First-principles data

According to DFT-r2SCAN, a C substitutional on O paired with an O vacancy in bixbyite In2O3 (charge 0) has a Bader charge of one In atom 1.8 Å from the defect center (lower value of the 2 types at that distance) of 1.52 e, a net Bader charge of one indium atom located 1.8 Å from the center of the defect, for the higher-valued of 2 kinds of site there of 1.62 e, an atoms-in-molecules (AIM) charge of one oxygen atom 2.8 Å from the defect's center of -1.28 e, an atoms-in-molecules (AIM) charge of one oxygen atom 2.9 Å from the defect's center of -1.29 e, an atoms-in-molecules (AIM) charge of one indium atom 3.0 Å from the defect's center of 1.76 e and an atoms-in-molecules (AIM) charge of one indium atom 3.1 Å from the defect's center of 1.75 e.
At the DFT-r2SCAN level, a P vacancy paired with interstitial H in InP (charge 0) (remark: the vacancy's electrons may be shared out unevenly) shows a q_Bader(In) averaged over 2 atoms 2.2 Å from the defect center of 0.83 e, a q_Bader(In) averaged over 2 atoms 2.7 Å from the defect center of 0.58 e, a q_Bader(P) averaged over 4 atoms 3.8 Å from the defect center of -0.81 e, a q_Bader(P) averaged over 2 atoms 3.9 Å from the defect center of -0.81 e, a q_Bader(P) averaged over 2 atoms 4.0 Å from the defect center of -0.82 e and a q_Bader(In) averaged over 2 atoms 4.4 Å from the defect center of 0.82 e.
According to DFT-r2SCAN, a Sb substitutional on Ga in InGaZnO4 in P2/m, no. 10 (Ga and Zn ordered in rows, charge +2) has an atoms-in-molecules (AIM) charge of one indium atom 3.7 Å from the defect's center of 1.95 e.